First-principles data

Crystal; Case; Functional; Minimum O-Y distance between adsorbate O and surface Y [Å]; Shortest O-H···F hydrogen bond length, from adsorbate H to acceptor F [Å]; Largest Δd(O-H) on adsorption [Å]; Largest Δd(C-O) on adsorption [Å]
EtOH adsorbed on fluorinated bixbyite Y2O3(111), with 3.1 bridging F per nm²; undissociated, 0.52 molecules/nm²; r²SCAN+rVV10; 2.41; 1.64; 0.028; 0.016